DFT results

When Hf6NbC4N3 (space group Cm) is calculated with r²SCAN+D3(BJ)-ATM, the DOS near EF (about ±0.4 eV) is 0.200 states/eV per atom. When ordered HfS0.5Se1.5 (space group Pmn21) is calculated with optB88-vdW, the hole conductivity effective mass (directional harmonic mean) is 0.278 m_e.